1. 4H-silicon carbide, Va_Si-Va_C, C k site and Si k site, total magnetization 1 μB at defect charge -1 and 0 μB at -2, relaxed to a metastable local minimum at charge -2: HISS (remark: this method missed its lab check) double acceptor level (-/2-) above Ev 2.74 eV, double acceptor level (-/2-) below Ec 0.94 eV
2. the gas-phase dissociative electron attachment e⁻ + AsHMe2 → AsHMe + CH3⁻: CCSD(T)//ωB97X-D3(BJ) (remark: not checked against measurements) thermodynamic threshold energy at 0 K 2.63 eV
3. a free-standing (111) film of 5 cation layers cut from polar orthorhombic (Pca21) HfO2, polar axis c, with 1 × (F⁻ added on the positive face and O replaced by F on the negative face) per 45 Å² cell: r2SCAN+rVV10 (remark: not checked against measurements) avg. bond length (cation layer no. 1 from the +P surface) 2.112 Å, avg. bond length (cation layer no. 2 from the +P surface) 2.130 Å, avg. bond length (cation layer no. 3 from the +P surface) 2.131 Å, avg. bond length (cation layer no. 4 from the +P surface) 2.130 Å, avg. bond length (cation layer no. 5 from the +P surface) 2.105 Å
4. 82-degree asymmetric boundary joining the (2 -1 -3) and (-3 1 -16) faces of two Os2Al3-type Ru2Al3 grains: LAK + Landauer transport (remark: the same calculation in r2SCAN missed its lab check on pure metals' clean boundaries; a form of nearly equal energy has another resistance) resistance–area product (RA) 3.79 fΩ m², average electron reflection coefficient, incident from the (2 -1 -3) grain 66.6 %, average electron reflection coefficient, incident from the (-3 1 -16) grain 58.9 %, Landauer–Büttiker conductance per unit area 0.1654 ×10¹⁵ S/m²
5. Sr2Bi3 (space group Pnna, No. 52), structure relaxed with r2SCAN, axes chosen so that a > b > c: HSE06 (remark: without dispersion, so weakly bound layers or chains may lie too far apart) ballistic-limit conductance per cross-sectional area, current crossing the (001) plane 0.223 ×10¹⁵ S/m², ballistic-limit conductance per cross-sectional area, current crossing the (100) plane 0.0754 ×10¹⁵ S/m², ballistic-limit conductance per cross-sectional area, current crossing the (010) plane 0.232 ×10¹⁵ S/m², ballistic-limit conductance per cross-sectional area, current crossing the (110) plane 0.215 ×10¹⁵ S/m², ballistic-limit conductance per cross-sectional area, current crossing the (101) plane 0.207 ×10¹⁵ S/m², ballistic-limit conductance per cross-sectional area, current crossing the (011) plane 0.195 ×10¹⁵ S/m²
6. Mg2Pb (space group Pnma), r2SCAN structure, axes b < a < c: LAK ρ₀λ product along a (constant mean free path approximation) 24.5 ×10⁻¹⁶ Ω m², b-axis ρ₀λ figure of merit in the constant-mean-free-path approximation 21.7 ×10⁻¹⁶ Ω m², ρλ along the c axis at constant λ 30.9 ×10⁻¹⁶ Ω m², constant-mean-free-path ρλ (harmonic mean over the three principal axes) 25.2 ×10⁻¹⁶ Ω m²
7. OH-terminated SiO2(101) (α-cristobalite, single silanols, 4.9 OH nm⁻²), etch step (*O)3ZrF + HF(g) + H2O(g) → (*O)2ZrF2···*OH + H2O(g) (HF adding across the Zr-O back bond, with H2O as the proton's relay; Zr in place of the reacting Si atom), simulation box with 1.63 nm² in-plane area: RPBE//r2SCAN+rVV10 (remark: not checked against measurements) energy of the separated products relative to the separated reactants -0.50 eV, reaction energy from separated reactants to separated products at the most favorable site found -0.92 eV, E(adsorbed products) − E(separated reactants) -0.99 eV
8. Hf0.5Zr0.5O2:Ce (Pca2₁, Ce on 6.25% of cation sites), lattice-matched to the polar phase's (111) plane under +1% biaxial strain, own minimum-energy orientation, cation disorder from a single Hf15Zr15Ce2O64 SQS: HSE06 on r2SCAN+rVV10 geometries (remark: not checked against measurements) energy referenced to the polar Pca21 film 0.0 meV per formula unit
9. the reactant complex of the gas-phase reaction Hf(MeCp)2(CH3)2 + HOSiH2OSiH2OH → Hf(OSiH2OSiH2OH)(MeCp)(CH3)2 + MeCpH, singlet; path: direct proton transfer from the second OH; second reactant: a molecular model of a pair of neighbouring silanols; surface modeled: silica; MeCpH: 1-methylcyclopentadiene: PBE0-D3(BJ)//ωB97X-D3(BJ) (remark: not checked against measurements) ΔH(298 K) relative to separated reactants -34.1 kJ/mol
10. the reaction H2O* → OH* + H* on Mo(110) precovered with 2.3 (Cp) per nm², 1.75 nm² cell: RPBE//rev-vdW-DF2 (remark: the clean surface's cell may differ in width) ETS(covered) − ETS(clean), both relative to the gas phase 0.19 eV
11. silver at the Σ3 (111) coherent twin boundary with a [1-10] tilt axis in fcc copper, with 1.51 solute atoms per square nanometre: PBEsol (remark: the same calculation in r2SCAN missed its lab check; the solute's site lies off the boundary plane) strongest-binding-site segregation energy, relative to the most stable site in bulk Cu (negative if bound) 0.00 eV
12. In-Zn-O in the amorphous phase (In:Zn at. ratio 1:5), In atom (neighbours O at 2.05, 2.06, 2.10, 2.22 and 2.42 Å; nearest metal Zn at 2.92 Å; 4.22 Å from the defect) at interstitial H (charge 0; as H on metal; nearest metals Zn at 1.7 Å, Zn at 1.7 Å, Zn at 2.4 Å, Zn at 2.5 Å and Zn at 2.9 Å): r²SCAN (remark: a learned potential made the glass; the structure isn't a minimum in HSE06; this form is never the stable one in HSE06) l = 0 component of the spin population in the atom's PAW augmentation sphere -0.001 electrons, p-projected spin density integrated over the atomic PAW sphere 0.000 electrons, d component of the site-projected spin magnetisation (PAW sphere) 0.001 electrons